{"compound": "Sr₂Ga₂O₅", "space_group": "Pbca", "method": "HSE06 hybrid DFT", "computed direct gap E_g^dir [eV]": 4.82, "computed E_g^SOC [eV]": 4.82}